SevenNet-0 (machine-learned potential) predicts that MgCu<sub>7</sub>S<sub>5</sub>Se<sub>3</sub> in P3m1 has a bulk elastic modulus of 73 GPa.
GGA-PBEsol predicts that Co<sub>2</sub>Ga<sub>2</sub>Sn intermetallic in P-3m1 has a bulk elastic modulus of 145 GPa.
Experiment gives unstrained CdSe (P63mc) a bulk modulus of 53 GPa. HSE06+D3 predicts that cadmium selenide (CdSe) in R-3m (in the unit cell of CdTe) has a bulk elastic modulus of 9 GPa.
DFT-LDA predicts that cadmium lead sulfide (Cd<sub>3</sub>PbS<sub>4</sub>) in Pm-3m has a bulk elastic modulus of 81 GPa.
r²SCAN predicts that MgScIn<sub>6</sub> intermetallic in P4/mmm has a bulk elastic modulus of 54 GPa.
PET-OMat-S (machine-learned potential) predicts that Mg<sub>4</sub>PtPd<sub>2</sub>Ag intermetallic in R-3m has a bulk elastic modulus of 88 GPa.
r²SCAN gives molybdenum carbide (MoC) in P6<sub>3</sub>/mmc (in the unit cell of MoN) a bulk elastic modulus of 418 GPa.
MACE-MPA-0 (machine-learned potential) gives indium gallium aluminum antimonide (InGa<sub>2</sub>AlSb<sub>4</sub>) in I-4 a bulk elastic modulus of 48 GPa.